DFT results

Within DFT (r2SCAN), Ag substituting for Mg (next to 3 Mg, 3 Sn and 8 Y) in Mg3Y4Sn (R-3m) (1 in 12) is found to have a DOS near E$_{F}$ (about ±0.4 eV) of 0.721 states/eV per atom.